DFT results

When ThTiO4 (I41/a) is calculated with G0W0 with the Bethe-Salpeter equation (from r2SCAN), the G0W0-BSE energy of the first direct exciton is 5.10 eV and the computed exciton binding energy Eb accounted for in the optical band gap is 0.97 eV.

When Li2Mg5In2O9 (Cm) is calculated with G0W0 with the Bethe-Salpeter equation (from r2SCAN), the G0W0-BSE energy of the first direct exciton is 5.50 eV.

When TiV2MoO10 (titanium vanadium molybdenum oxide) (P2_1, #4) is calculated with G0W0 with the Bethe-Salpeter equation (from r2SCAN), the G0W0-BSE energy of the first direct exciton is 3.08 eV and the computed exciton binding energy Eb accounted for in the optical band gap is 0.57 eV.

We ran G0W0 with the Bethe-Salpeter equation (from r2SCAN) on In3AlO6 (R-3) and found that its G0W0-BSE energy of the first direct exciton is 3.74 eV and its computed exciton binding energy Eb accounted for in the optical band gap is 0.23 eV.

We ran G0W0 with the Bethe-Salpeter equation (from r2SCAN) on Cs2Ba2SrO4 (cesium barium strontium oxide) (P-3m1, #164) and found that its G0W0-BSE energy of the first direct exciton is 2.93 eV and its computed exciton binding energy Eb accounted for in the optical band gap is 0.32 eV.

When Li2Ca2IF5 (P4/nmm, #129) is calculated with G0W0 with the Bethe-Salpeter equation (from r2SCAN), the G0W0-BSE energy of the first direct exciton is 6.39 eV and the computed exciton binding energy Eb accounted for in the optical band gap is 0.73 eV.

We ran G0W0 with the Bethe-Salpeter equation (from r2SCAN) on scheelite hafnium germanate and found that its G0W0-BSE energy of the first direct exciton is 6.42 eV and its computed exciton binding energy Eb accounted for in the optical band gap is 0.60 eV.

When ZrSnO3 (P21/c) is calculated with G0W0 with the Bethe-Salpeter equation (from r2SCAN), the G0W0-BSE energy of the first direct exciton is 3.33 eV and the computed exciton binding energy Eb accounted for in the optical band gap is 0.28 eV.

When Ag2CdSiTeS3 (Cm, #8) is calculated with G0W0 with the Wannier-Mott model (from r2SCAN) (remark: with the binding by the Wannier-Mott model), the G0W0-BSE energy of the first direct exciton is 1.82 eV.

When Dy4O5S (P-3m1, #164) is calculated with G0W0 with the Bethe-Salpeter equation (from r2SCAN) (remark: 4f levels left out), the G0W0-BSE energy of the first direct exciton is 4.80 eV and the computed exciton binding energy Eb accounted for in the optical band gap is 0.37 eV.

We ran G0W0 with the Bethe-Salpeter equation (from r2SCAN) on M-samarium orthotantalate (remark: 4f levels left out) and found that its G0W0-BSE energy of the first direct exciton is 5.48 eV and its computed exciton binding energy Eb accounted for in the optical band gap is 0.99 eV.

When Mg2Au3SbO6 (C2/m) is calculated with G0W0 with the Wannier-Mott model (from r2SCAN) (remark: with the binding by the Wannier-Mott model), the G0W0-BSE energy of the first direct exciton is 1.80 eV.

We ran G0W0 with the Bethe-Salpeter equation (from r2SCAN) on ordered Hf0.75Ti0.25O2 (I-42m, #121) and found that its G0W0-BSE energy of the first direct exciton is 4.94 eV and its computed exciton binding energy Eb accounted for in the optical band gap is 0.86 eV.

We ran G0W0 with the Wannier-Mott model (from r2SCAN) on zinc-blende boron monophosphide (F-43m, #216) (remark: with the binding by the Wannier-Mott model) and found that its G0W0-BSE energy of the first direct exciton is 4.49 eV.

When Ca3Cd2O5 (calcium cadmium oxide) (Immm, #71) is calculated with G0W0 with the Bethe-Salpeter equation (from r2SCAN), the G0W0-BSE energy of the first direct exciton is 3.10 eV and the computed exciton binding energy Eb accounted for in the optical band gap is 0.23 eV.

When ZnGa2GeP4 (I-42m) is calculated with G0W0 with the Wannier-Mott model (from r2SCAN) (remark: with the binding by the Wannier-Mott model), the G0W0-BSE energy of the first direct exciton is 2.24 eV.